Simulation summary

When Ge₄Rh₆Sm (P6̄m2, No. 187) is calculated with DFT-r2SCAN, the reflectivity at 450 nm is 52 %, the reflectivity at 550 nm is 50 %, the reflectivity at 633 nm is 55 % and the reflectivity at 650 nm is 56 %.
When AcC₂ (I4/mmm, No. 139) is calculated with DFT-r2SCAN, the reflectivity at 450 nm is 37 %, the reflectivity at 550 nm is 81 %, the reflectivity at 633 nm is 87 % and the reflectivity at 650 nm is 87 %.
When YPt4In6 (I-42m) is calculated with DFT-r2SCAN, the reflectivity at 450 nm is 57 %, the reflectivity at 550 nm is 55 %, the reflectivity at 633 nm is 48 % and the reflectivity at 650 nm is 46 %.
We ran DFT-r2SCAN on AgCuLaY (P4mm, No. 99) and found that its reflectivity at 450 nm is 52 %, its reflectivity at 550 nm is 44 %, its reflectivity at 633 nm is 53 % and its reflectivity at 650 nm is 54 %.
When HfSbS (C2/m) is calculated with DFT-r2SCAN, the reflectivity at 450 nm is 39 %, the reflectivity at 550 nm is 44 %, the reflectivity at 633 nm is 46 % and the reflectivity at 650 nm is 45 %.
We ran DFT-r2SCAN on Ni4AuAl5 (P4/mmm) and found that its reflectivity at 450 nm is 54 %, its reflectivity at 550 nm is 49 %, its reflectivity at 633 nm is 50 % and its reflectivity at 650 nm is 49 %.
When BaGa₂Zn₂ (I4/mmm, No. 139) is calculated with DFT-r2SCAN, the reflectivity at 450 nm is 51 %, the reflectivity at 550 nm is 54 %, the reflectivity at 633 nm is 64 % and the reflectivity at 650 nm is 67 %.
We ran DFT-r2SCAN on Ca₃Ge₃Rh (Cmcm, No. 63) and found that its reflectivity at 450 nm is 43 %, its reflectivity at 550 nm is 52 %, its reflectivity at 633 nm is 52 % and its reflectivity at 650 nm is 51 %.
When AlTe₄Zn₂ (P4̄2m, No. 111) is calculated with r2SCAN+rVV10, the reflectivity at 450 nm is 23 %, the reflectivity at 550 nm is 17 %, the reflectivity at 633 nm is 12 % and the reflectivity at 650 nm is 11 %.
When Ga₅Ni₂Sr (Immm, No. 71) is calculated with DFT-r2SCAN, the reflectivity at 450 nm is 47 %, the reflectivity at 550 nm is 57 %, the reflectivity at 633 nm is 63 % and the reflectivity at 650 nm is 63 %.
When Hf3Ga4 (Cmcm) is calculated with DFT-r2SCAN, the reflectivity at 450 nm is 44 %, the reflectivity at 550 nm is 50 %, the reflectivity at 633 nm is 50 % and the reflectivity at 650 nm is 50 %.
When S₄SeSi₃Y₈ (R3̄m, No. 166) is calculated with DFT-r2SCAN, the reflectivity at 450 nm is 31 %, the reflectivity at 550 nm is 33 %, the reflectivity at 633 nm is 35 % and the reflectivity at 650 nm is 35 %.